Simulation summary

| compound | space group | system | functional | remark | result |
|---|---|---|---|---|---|
| wurtzite Al0.86B0.14N(0001) sandwiched between short-circuited W-terminated WN(0001) electrodes | - | 8 cation layers, chemically ordered alloy with zigzag chains of the minority cation, NiAs-structured WN strained to fit the film, single ferroelectric domain | r2SCAN+rVV10 | not checked against measurements; the electrode is strained by up to 5.5%; an interface reacted | zero-field Pz of the mid-film structure (layered hexagonal reference) 139.6 μC cm⁻²; D-field in the middle of the film 140.3 μC cm⁻²; out-of-plane strain at the film centre with respect to bulk constrained to the same in-plane lattice 0.2 % |
| free-standing (110)-cut membrane of rutile-structured TiO2 (P42/mnm) comprising 6 cationic layers | - | (2×1) slab cell, clean, 1 Zn-for-Ti substitution and 1 V_O per 38 Å² surface unit cell, dopants in the surface cation plane | LDA on r2SCAN+rVV10 geometries | the same calculation in r2SCAN+rVV10 missed its lab check | E_seg, energy with the dopant at the segregated site minus that with it at the film center -0.313 eV per Zn |
| H2 adsorbed on Al-terminated Al3Ti(110) precovered with 8.6 I per nm² | - | 1.4 nm² cell | optB88-vdW//rev-vdW-DF2 | the same calculation in rev-vdW-DF2 missed its lab check on clean surfaces; the surface itself rearranges; the layer rearranges into a lower form than its reference; the layer has a lower arrangement that the search missed; the search may have missed a lower arrangement of the layer; may include a further rebuilding of the surface | ΔE_ads (negative for stable adsorption) -0.09 eV; shift in adsorption energy vs. the clean surface (positive if weaker) -0.02 eV |
| reactant complex of the gas-phase ligand exchange MoHCp(CO)3 + Zn(C2H5)2 → Mo(C2H5)Cp(CO)3 + ZnH(C2H5) | - | S = 0 | ωB97X-D3(BJ) | - | d(Mo–H) for the bond broken by the reaction 1.70 Å; Mayer bond order for the molybdenum–hydrogen bond that undergoes cleavage in the reaction 0.71; d(Zn–C) for the bond broken by the reaction 1.97 Å; Mayer bond order for the zinc–carbon bond that undergoes cleavage in the reaction 0.97; Mo–C distance (bond formed in the reaction) 4.28 Å; Mo-C MBO (bond formed on reaction) 0.00 |
| c-boron nitride | - | complex formed by magnesium replacing boron and the hydrogen interstitial, charge -2, Cs symmetry, atom: the defect's H, with 1 B and 1 Mg as neighbours | r²SCAN | - | ∠B–H–Mg 110 ° |
| amorphous In-Ga-Zn-O (In:Ga:Zn = 2:1:1) | - | O atom (neighbours Ga at 1.97 Å (which has 4 O), Ga at 1.99 Å (4 O), Zn at 2.11 Å (4 O), In at 2.30 Å (6 O); 2.21 Å from the defect) at an O vacancy (charge +2; the missing O was bonded to 1 In, 1 Ga and 1 Zn; nearest metals Ga at 2.1 Å, Zn at 2.1 Å, In at 2.3 Å, In at 3.7 Å and In at 3.8 Å), broadening of 1 eV, energy axis shifted so the ZnO peak matches experiment | LAK with a full core hole on r2SCAN geometries | not checked against measurements; a learned potential made the glass | σ_peak (O K-edge absorption, 1st of 3 peaks) 1.44 Mb; O K-edge XANES peak height (absolute cross section, 2nd of 3 peaks) 0.55 Mb; O K-edge XANES intensity at the top of peak 3 of 3 (as a cross section) 0.47 Mb |
| a-InZnO (In:Zn = 2:1) | - | O atom (bonded to 3 In and 1 Zn; 2.73 Å from the defect) at an O vacancy holding two H (charge +2; as one H on metal and a hydroxyl; the missing O was bonded to 4 In; nearest metals In at 1.9 Å, In at 2.4 Å, In at 2.5 Å, In at 2.9 Å and Zn at 3.5 Å) | HSE06 on r2SCAN geometries | such values missed their lab check; a learned potential made the glass | ¹⁷O NMR quadrupolar coupling parameter C_Q -2.10 MHz |
| bare a-Al2O3 | - | C atom (in C5H7O2; bonded to O and 2 C; one of 2 alike) of reacted acetylacetone (enol) (split into C5H7O2 (on Al) and H (on O)), adsorbed at a surface density of 0.90 × 10¹⁴ per cm² | r2SCAN ΔSCF on r2SCAN+rVV10 geometries | one small patch, and a learned potential made the glass; other products may be lower; less sure, as electrons probably drifted into a level that the hole pulls down | binding energy Eb of the carbon 1s level with respect to the vacuum level of the surface without adsorbates (calibrated to one measured line) 293.33 eV |
| W-doped anatase TiO2 (2 W on Ti sites and 1 Ti vacancy per 16 formula units) | - | lowest-energy config. found, stress σ = 0, s.g. C2 | r2SCAN+rVV10 | not checked against measurements | smallest unit-cell parameter 3.798 Å; intermediate unit-cell length 3.798 Å; max(a, b, c) 9.426 Å; formula unit volume Vfu 33.99 Å³; maximum deviation of the atoms from their ideal crystallographic positions 0.35 Å |
| B1 magnesia | - | complex formed by boron replacing magnesium and scandium replacing magnesium, lowest formation energy configuration for each q | HSE | the supercell may bias an open shell's anisotropy; not checked against measurements | ΔEf (q = +1, EF = E_VBM) at a hydrostatic volume change ΔV/V0 = -1.5% 90 meV; ΔEf (q = +1, EF = E_VBM) at a hydrostatic volume change ΔV/V0 = +1.5% -90 meV; E_f(ε) − E_f(0) for charge state q = +1 with EF at the VBM, biaxial strain ε = -2% in the (001) plane, most favorable orientation 179 meV; E_f(ε) − E_f(0) for charge state q = +1 with EF at the VBM, biaxial strain ε = +2% in the (001) plane, most favorable orientation -158 meV; formation energy at -1% strain under [110] uniaxial stress relative to the unstrained crystal, charge state +1, energetically most favourable orientation, Fermi level at the valence band maximum 38 meV; formation energy at +1% strain under [110] uniaxial stress relative to the unstrained crystal, charge state +1, energetically most favourable orientation, Fermi level at the valence band maximum -30 meV |
| c-BN:Sn (F-43m) with Sn_B on 3.12% of B sites, 2.7×10²¹ cm⁻³ | - | periodic dopants in the neutral charge state, lattice vectors of the r2SCAN-relaxed undoped host, spin-orbit effects omitted | TASK on r2SCAN geometries | not checked against measurements | EF relative to the CB edge (undoped host, equal number of excess electrons, jellium countercharge) 0.790 eV |
| diamond cubic Si | Fd-3m | Ga on Si's site next to Ga on Si's site, net spin 0 μB at charge 0 and 1 μB at charge -1 | HSE06 + one-dimensional multiphonon theory | from an extrapolated curve; other routes probably dominate; such values missed their lab check badly, and real capture can be far faster | hole-capture cross section of the -1 charge state at 300 K, direct multiphonon process 1.9e-15 cm²; hole-capture cross section of the -1 charge state at 150 K, direct multiphonon process 5e-16 cm²; hole-capture cross section of the -1 charge state at 450 K, direct multiphonon process 4.6e-15 cm²; hole capture coefficient Cp at 300 K by direct multiphonon capture, initial charge state -1 2.9e-08 cm³/s; activation energy of the hole capture cross section near 300 K for charge state -1 0.06 eV |